Simulation summary

With r2SCAN with semicore states, we obtain for a Zn atom (bonded to 4 O at 1.92 to 2.14 Å) in a-InGaZnO4 (cooling rate 270 K/ps) (melt-quench model no. 6, without defects) (remark: such values missed their lab check; a learned potential made the glass) a quadrupole coupling C_Q of ⁶⁷Zn of 24.0 MHz.